First-principles data

Calculations on monoclinic Mo₄S₄SeTe₃ (Cm) (+0.8% (100) biaxial strain) with PBE+D3(BJ) (remark: doubtful: the gap is so narrow that the bands may be inverted) yield a hole mass (harmonic mean over directions) of 1.473 m_e.
With DFT-r2SCAN, we obtain for orthorhombic CoPtGeSi (Pmn2₁) a volume of 14 Å³/atom.